DFT results

rev-vdW-DF2 predicts that AlH2Cl adsorbed on Al-terminated NiAl(100) has a shortest Al_ads–Al_surf distance of 2.74 Å, a shortest H–Al bond length between adsorbate and surface of 1.70 Å, an Al–Cl bond length in the adsorbate of 2.12 Å and a longest intra-adsorbate Al-H bond length of 1.81 Å.